Computed values

formula; case; method; remark; stable charge state for EF from EV to EC in Si₀.₇₅Ge₀.₂₅ [e]
regular Si-Si bond near the SiO₂/relaxed Si₀.₇₅Ge₀.₂₅(001) interface; 0.5 Å into the Si0.75Ge0.25 from interface 1, at a site bonded to 1 Ge + 1 O + 2 Si; r2SCAN; "one site in one model; shallow levels aren't counted"; 0.00